Q: What does DFT (LDA) give for NbMoS₄ in Pmmn?
A: The volume is 17.5 Å³ per atom.